Simulation summary

* CuPt-ordered Ga2AsSb (space group R3m), (11-20) surface, 8.5 Å film: WC IP 4.7 eV
* Li$_2$HCl (space group No. 166), (10$\bar{1}$0) surface, 4.8 Å slab: HSE06@PBE IP 6.4 eV
* Sn$_4$C$_3$Ge (space group No. 156), (11$\bar{2}$0) surface, 7.5 Å slab: PBE IP 4.6 eV
* tetragonal Ba1 F4 Sn1 (space group P4/nmm), two-dimensional structure, 2-layer stack: PBE+D3(BJ) IP 5.6 eV
* Ga3P2Sb (space group Imm2), (010) surface, 18.2 Å film: PBE IP 4.5 eV
* zinc-blende InP (space group F-43m), (110) surface, 8.4 Å film: HSE06@PBE IP 5.6 eV; vs lab value: ionisation energy 5.69 eV ((110) face, photothreshold)
* wurtzite InSb, (11$\bar{2}$0) surface, 4.7 Å slab: LDA IP 5.1 eV; vs lab value: InSb (F-43m): ionisation energy 4.8 eV (sum of gap and electron affinity)
* HfSSe, sheet: LDA IP 6.0 eV
* Sr$_2$MgB$_2$S$_6$ (space group No. 12), (100) surface, 4.8 Å slab: PBE IP 3.9 eV
* ordered HfSTe$_{0.25}$Se$_{0.75}$, 2D sheet: PBEsol IP 5.3 eV
* BaSrBiCl (space group P4/mmm), (110) surface, 13.2 Å film: PBE IP 3.2 eV
* Li$_3$Bi intermetallic (space group No. 194), (0001) surface, 16.9 Å slab: HSE06 IP 3.3 eV; vs lab value: Li3Bi (Fm-3m): ionisation energy 3.6 eV (photoemissive threshold)
* SnSi$_2$Ge$_3$ (space group No. 44), (010) surface, H-capped slab of thickness 18.2 Å: LDA IP 4.0 eV
* wurtzite AlSb, (11$\bar{2}$0) surface, 8.7 Å slab: LAK IP 5.2 eV; vs lab value: AlSb (phase not stated): ionisation energy 5.22 eV (photothreshold)
* clausthalite (PbSe), (001) surface, 15.3 Å slab: PW91 IP 4.4 eV
* MgTa$_2$O$_6$ (magnesium tantalum oxide) (space group No. 136), (001) surface, 4.6 Å slab: LDA IP 7.5 eV